an O vacancy near the interface of Al2O3 on In-terminated InP(001), 0.7 Å into the amorphous Al2O3 from interface 2, the lower cation-terminated (001) face of InP against Al2O3, at a site bonded to 2 Al + 1 In by TASK (remark: one site in one model; one charge is only metastable; a lower structure may be missing; the same calculation in HSE06 missed its lab check) => transition level above valence band of InP (+2/+1) -0.36 eV, transition level above valence band of InP (+2/0) -0.28 eV
O vacancy in the interfacial region between HfO2 and the In-terminated InP(001) substrate, 3.3 Å into the amorphous HfO2 from interface 1, the upper cation-terminated (001) face of InP against HfO2, at a site bonded to 4 Hf by HSE (remark: one site in one model; one charge is only metastable; this method missed its lab check) => transition level above valence band of InP (+1/0) 1.97 eV, transition level below conduction band of InP (+1/0) -0.65 eV, transition level above valence band of amorphous HfO2 (+1/0) 3.66 eV, transition level below conduction band of amorphous HfO2 (+1/0) 1.90 eV